Simulation summary

We ran DFT-r2SCAN on the pair of substitutional Al on the Si site and off-centre substitutional C on the Ni site in nickel silicide (NiSi) [Pnma] (MnP structure, supercell of 96 lattice sites, interatomic distance 4.13 Å, site-to-site distance 3.48 Å, 1 shared host neighbour(s), C bonded to 4 Si and 1 Ni) and found that its shortest C-Si distance is 1.89 Å and its displacement of C off the lattice site is 0.91 Å.
When C in an interstitial position in tantalum silicide (TaSi2) [P6222] (C at its preferred site, with 2 Si and 1 Ta in its coordination shell) is calculated with DFT-r2SCAN, the shortest C-Si distance is 1.76 Å, the shortest C-Ta distance is 2.00 Å and the distance of C from the nearest ideal Si site is 1.47 Å.